First-principles data

Calculations on Si5GeN8 (Pm) (+2% biaxial strain in the (001) plane) with GFN1-xTB (tight binding) yield an average volume per atom of 11.8 Å^3/atom.

Calculations on Mg3SeTe2 (P3m1) with PBEsol yield an average volume per atom of 30.8 Å^3/atom.

With PBE, we obtain for Nb2SnPbO6 (P4/mmm) (+2.4% biaxial strain in the (100) plane, other dimensions held) an electronic DOS in a window of about ±0.2 eV centered on the Fermi energy of 0.433 states/eV per atom.

Calculations on NbZr3O8 (R-3m) with SevenNet-0 (machine-learned potential) (remark: without LO-TO splitting) yield a highest-frequency Γ mode without LO–TO splitting of 497 cm⁻¹.

With revPBE+D3(BJ), we obtain for Ga2In2S3Se (P3m1) (remark: doubtful: it includes the strain energy of another functional's geometry) a formation energy of -0.62 eV per atom.

With r²SCAN, we obtain for TiZr2N3 (C2/m) (remark: doubtful: it includes the strain energy of another functional's geometry) a relative energy taking the C2/m atomic ordering with 44% unlike-species pairs as zero of -4.447 meV/atom.

Calculations on a sheet of WSe2 with HSE06@PBE yield an electron affinity χ of 3.09 eV.

Calculations on tetragonal TiPbO3 (-1.5% biaxial strain in the (110) plane) with PET-OMat-S (machine-learned potential) (remark: doubtful: it relaxed to a cell whose proportions differ from the given one's by over 8%) yield a strain energy per atom of 3.125 meV/atom and a mean in-plane stress (negative in compression) of -2.476 GPa.